{"formula": "MgSn₅O₆", "sg": "No. 8", "xc": "PBE+D3(BJ)", "lattice parameter a [Å]": 10.83, "b-axis length [Å]": 5.431, "cell parameter along the c axis [Å]": 7.182}
{"formula": "ReNCl₄", "sg": "No. 79", "case": "C_N, 1/4 substitution", "xc": "DFT-r2SCAN", "total spin magnetic moment of the cell [μ_B]": 1, "largest local spin magnetic moment μ_spin [μ_B]": 0.224}
{"formula": "CrMnAs2", "case": "(010) film, about 12 Å thick (on the ordered crystal's own axes)", "xc": "DFT-PBEsol", "magnetic moment per atom [μ_B/atom]": 0.93}
{"formula": "PbGeCSi (11-20) surface", "sg": "No. 160", "case": "film 3.8 angstroms in thickness", "xc": "PET-OMat-S (machine-learned potential)", "γ_surf [J/m2]": 0.75}
{"formula": "Li", "case": "slab model of the (11-20) surface, approximately 8 Å thick, with Sc on the outermost Li sites", "xc": "DFT-PBE", "work function [eV]": 3.10}
{"formula": "Li3NbS4", "sg": "P-43m", "xc": "DFT-PBEsol", "ΔHf [eV per atom]": -1.13}
{"formula": "Al₂S₃", "sg": "No. 167", "xc": "PET-OMat-S (machine-learned potential)", "cell volume per atom [Å3/atom]": 17.5}
{"formula": "MgZnSc₃AlO₈", "sg": "No. 160", "xc": "rigid-ion Morse (force field)", "cell volume per atom [Å3/atom]": 11.3}
{"formula": "zinc-blende InBi (110) surface", "case": "film 14.5 angstroms in thickness", "xc": "WC", "work function [eV]": 3.96}
{"formula": "TaB", "sg": "No. 225", "case": "neutral V_B, in the tantalum-rich limit, using a cell of 32 atoms", "xc": "SevenNet-0 (machine-learned potential)", "E_f [eV]": -0.36}
{"formula": "MnAlO3", "sg": "P-1", "case": "F substituting for O (site 2 of 3), 1 in 18", "xc": "PBE+U", "total spin magnetic moment of the cell [μ_B]": 1, "largest local spin magnetic moment μ_spin [μ_B]": 4.570}
{"formula": "BaAg2HfO4", "sg": "C2/m", "case": "(010) surface, 6.8 Å film", "xc": "MACE-MPA-0 (machine-learned potential)", "γ_surf [J/m2]": 0.34}
{"formula": "orthorhombic tridymite (SiO₂)", "sg": "No. 20", "case": "(110) face, film 13.1 angstroms in thickness", "xc": "HSE06@PBE", "electron affinity [eV]": 4.44, "measured": "SiO2 (amorphous): electron affinity = 0.9 eV (300 K, approximate)"}
{"formula": "SnGeSi (010) surface", "sg": "No. 8", "case": "H-capped slab of thickness 8.3 Å", "xc": "DFT-HSE06", "ionization potential (IP) [eV]": 5.01}
{"formula": "Al2SeS", "case": "Br substituting for Se in a sheet, 1 in 9", "xc": "PBE+D3(BJ)", "remark": "doubtful", "total spin magnetic moment of the cell [μ_B]": 1}
{"formula": "NiO (110) surface", "sg": "No. 225", "case": "film 8.6 angstroms in thickness", "xc": "rev-vdW-DF2", "remark": "doubtful", "electronic DOS in a window of about ±0.2 eV centered on the Fermi energy [states/eV per atom]": 0.744}
{"formula": "hcp Ag (11-20) surface", "case": "film 8.8 angstroms in thickness", "xc": "MS2", "remark": "doubtful", "electronic DOS in a window of about ±0.2 eV centered on the Fermi energy [states/eV per atom]": 0.203}
{"formula": "ordered Mg₀.₈Zn₀.₂S (100) surface", "sg": "No. 12", "case": "film 5.3 angstroms in thickness", "xc": "vdW-DF-cx", "remark": "doubtful: it includes the strain energy of another functional's geometry", "γ_surf [J/m2]": 1.39}
{"formula": "TeSe (100) surface", "sg": "No. 5", "case": "film 16.7 angstroms in thickness", "xc": "DFT-PBE", "ionization potential (IP) [eV]": 4.88}
{"formula": "WMoS₂Te₂", "sg": "No. 8", "case": "2D sheet, 2-layer slab", "xc": "rVV10", "electron affinity [eV]": 4.20}
{"formula": "SrCa₂F₆ (10-10) surface", "sg": "No. 164", "case": "film 13.6 angstroms in thickness", "xc": "PW91", "ionization potential (IP) [eV]": 6.75}
{"formula": "Hf₂Ti₂NbN₅ (010) surface", "sg": "No. 44", "case": "film 4.4 angstroms in thickness", "xc": "DFT-r2SCAN", "remark": "doubtful: it includes the strain energy of another functional's geometry", "γ_surf [J/m2]": 1.48}
{"formula": "C40 TaSi₂", "xc": "revPBE", "remark": "doubtful: it includes the strain energy of another functional's geometry", "ΔHf [eV per atom]": -0.45, "measured": "formation enthalpy = -119.3 kJ/mol (298 K)"}
{"formula": "ordered Ga₀.₅Al₀.₅N", "sg": "No. 8", "case": "P_N (site 2 of 6), 1/12 substitution", "xc": "PBEsol+D3", "remark": "doubtful: it includes the strain energy of another functional's geometry", "ΔE_sub [eV]": 3.60}